First-principles data

1. Ga5As3Te3 (Pmm2, orthorhombic): QSGW computed band gap 0.8 eV
2. AgGaTeS (Cc): r2SCAN+rVV10 energy of formation -0.4 eV per atom
3. zinc-blende HgSe: r2SCAN+rVV10 energy of formation -0.2 eV per atom [lab value: formation enthalpy -58.6 kJ/mol (sphalerite)]
4. SrMg2N2 (strontium magnesium nitride) (P-3m1, trigonal): HSE06 computed least direct gap 2.96 eV, computed band gap with spin-orbit coupling 2.95 eV
5. U-Pt compound UPt8 (I4/mmm, tetragonal): r2SCAN+rVV10 energy of formation -0.4 eV per atom
6. CsCl-type FeSi (221), nonmagnetic calculation: r2SCAN work function 4.7 eV
7. Pt-Cu compound Pt2Cu3 (R-3m, rhombohedral): r2SCAN+rVV10 energy of formation -0.1 eV per atom
8. VSiO3 (C2/c, monoclinic): r2SCAN largest atomic moment 2.21 μB, magnetisation 0.00 T, lead of parallel spins over the best other order -195 meV per magnetic atom